r2SCAN run on triclinic cesium gallium tin fluoride (CsGaSn2F8) in #2 finished: m*_DOS (electrons) = 1.1 m_0, effective density of states at the conduction band edge at 300 K = 2.7e+19 cm^-3, CB1–CB2 separation = 1.40 eV, mh* = 2.2 m_0, hole density-of-states effective mass = 4.9 m_0, hole effective density of states (Nv) at 300 K = 2.7e+20 cm^-3
r2SCAN+rVV10 run on RbAgAuCl6 in P1 finished: m*_DOS (electrons) = 6.4 m_0, effective density of states at the conduction band edge at 300 K = 4e+20 cm^-3, energy difference from the first conduction band to the next with the same spin = 0.61 eV, mh* = 15 m_0, hole density-of-states effective mass = 13 m_0, hole effective density of states (Nv) at 300 K = 1.1e+21 cm^-3
r2SCAN run on monoclinic potassium strontium cerium oxide (K2SrCeO4) in #10 finished: m*_DOS (electrons) = 22 m_0, effective density of states at the conduction band edge at 300 K = 2.5e+21 cm^-3, CB1–CB2 separation = 0.07 eV, mh* = 3.7 m_0, hole density-of-states effective mass = 7.5 m_0, hole effective density of states (Nv) at 300 K = 5.2e+20 cm^-3
r2SCAN run on MgIn2F4 in I4/mmm finished: m*_DOS (electrons) = 1.2 m_0, effective density of states at the conduction band edge at 300 K = 3.1e+19 cm^-3, CB1–CB2 separation = 0.56 eV, mh* = 1.1 m_0, hole density-of-states effective mass = 6.0 m_0, hole effective density of states (Nv) at 300 K = 3.7e+20 cm^-3
r2SCAN+U run on Rb2GaCrF6 in Fm-3m finished: m*_DOS (electrons) = 20 m_0, effective density of states at the conduction band edge at 300 K = 2.2e+21 cm^-3, energy difference from the first conduction band to the next with the same spin = 0.00 eV, mh* = 1.1 m_0, hole density-of-states effective mass = 2.6 m_0, hole effective density of states (Nv) at 300 K = 1e+20 cm^-3
r2SCAN+rVV10 run on orthorhombic Na2Ga2GeSe6 in #43 finished: m*_DOS (electrons) = 0.32 m_0, effective density of states at the conduction band edge at 300 K = 4.6e+18 cm^-3, CB1–CB2 separation = 0.35 eV, mh* = 1.4 m_0, hole density-of-states effective mass = 1.4 m_0, hole effective density of states (Nv) at 300 K = 4e+19 cm^-3
r2SCAN+rVV10 run on triclinic C15H12N4O in #2 finished: m*_DOS (electrons) = 7.0 m_0, effective density of states at the conduction band edge at 300 K = 4.6e+20 cm^-3, CB1–CB2 separation = 0.03 eV, mh* = 9.3 m_0, hole density-of-states effective mass = 6.4 m_0, hole effective density of states (Nv) at 300 K = 4.1e+20 cm^-3
r2SCAN run on MgIrTaO6 in P42nm finished: m*_DOS (electrons) = 10 m_0, effective density of states at the conduction band edge at 300 K = 8.2e+20 cm^-3, energy difference from the first conduction band to the next with the same spin = 0.00 eV, mh* = 6.3 m_0, hole density-of-states effective mass = 10 m_0, hole effective density of states (Nv) at 300 K = 8.1e+20 cm^-3
r2SCAN+rVV10 run on orthorhombic cesium iron selenide (Cs2FeSe2) in #72 finished: m*_DOS (electrons) = 1.3 m_0, effective density of states at the conduction band edge at 300 K = 3.8e+19 cm^-3, energy difference from the first conduction band to the next with the same spin = 0.06 eV, energy of the opposite-spin conduction band minimum above the CBM = 0.67 eV, mh* = 33 m_0, hole density-of-states effective mass = 15 m_0
r2SCAN+rVV10 run on Rb2SeS in Cmcm finished: m*_DOS (electrons) = 0.71 m_0, effective density of states at the conduction band edge at 300 K = 1.5e+19 cm^-3, CB1–CB2 separation = 0.11 eV, mh* = 1.2 m_0, hole density-of-states effective mass = 1.7 m_0, hole effective density of states (Nv) at 300 K = 5.4e+19 cm^-3
r2SCAN run on orthorhombic strontium thioaluminate (SrAl2S4) in #70 finished: m*_DOS (electrons) = 0.86 m_0, effective density of states at the conduction band edge at 300 K = 2e+19 cm^-3, CB1–CB2 separation = 0.06 eV, mh* = 1.2 m_0, hole density-of-states effective mass = 2.4 m_0, hole effective density of states (Nv) at 300 K = 9.2e+19 cm^-3
r2SCAN run on orthorhombic strontium bismuth copper sulfide (SrBi3CuS6) in #26 finished: m*_DOS (electrons) = 0.88 m_0, effective density of states at the conduction band edge at 300 K = 2.1e+19 cm^-3, CB1–CB2 separation = 0.16 eV, mh* = 2.2 m_0, hole density-of-states effective mass = 3.8 m_0, hole effective density of states (Nv) at 300 K = 1.8e+20 cm^-3